Q: What does LDA give for zirconium titanium tin silicide (ZrTi$_6$Sn$_2$Si$_2$) (space group R3m) (remark: doubtful: it includes the strain energy of another functional's geometry)?
A: The formation energy referenced to the R$\bar{3}$m phases of ZrTi$_6$Sn$_4$ and ZrTi$_6$Si$_4$ is 46.70 meV/atom.